Calculated properties

- Pb2LaNbO6 in I4/m: MN12-SX theoretical band gap 2.7 eV
- MgLaCu in P4/nmm: optB88-vdW theoretical band gap 0.0 eV
- tetragonal Bi3SnHf2 in P-4m2: HSE03 theoretical band gap 0.0 eV
- trigonal Al5GaN6 in P3m1, -1% [0001] uniaxial strain: HSE06 hybrid DFT theoretical band gap 4.1 eV
- tetragonal SnSi3 in P-4m2: PBE0 theoretical band gap 1.4 eV
- WPtCuZn in F-43m: HSE06 hybrid DFT theoretical band gap 0.0 eV
- monoclinic Ga2AlInAs4 in Cm: HSE06 hybrid DFT theoretical band gap 1.3 eV
- HfMnAu4 in P4/mmm, at 4 GPa: HSE12s theoretical band gap 0.0 eV